HSE06 hybrid DFT predicts that Ho2MgGeO6 [Pmc21, orthorhombic] has a volume of 12 Å³ per atom.

r2SCAN+rVV10 gives Cs2NiSiTe4 [C2/c] a volume of 38 Å³ per atom.

r2SCAN meta-GGA predicts that cubic RbMgF3 has a volume of 13 Å³ per atom.

r2SCAN meta-GGA predicts that HfV3MoOs [R3m, rhombohedral] has a volume of 15 Å³ per atom.

r2SCAN+U gives CsCu3Co4Ge2O12 [Amm2, orthorhombic] a volume of 12 Å³ per atom.

HSE06 hybrid DFT gives Lu3As5O12 [P1] a volume of 14 Å³ per atom.

r2SCAN meta-GGA gives AlRuO4 [I41md, tetragonal] a volume of 10 Å³ per atom.

r2SCAN+rVV10 predicts that Mg4CdIn2Ga4O8(PO4)4 [C2/m, monoclinic] has a volume of 11 Å³ per atom.

HSE06+D3 gives CaSnTe2 [P4/nmm] a volume of 31 Å³ per atom.

r2SCAN meta-GGA gives Ca2MgAgCd2As4 [C2/m] a volume of 23 Å³ per atom.

r2SCAN meta-GGA gives Zr3Fe3SiP2 [P-62m, hexagonal] a volume of 15 Å³ per atom.

r2SCAN meta-GGA predicts that Y2Ga2Sb [R-3m, rhombohedral] has a volume of 24 Å³ per atom.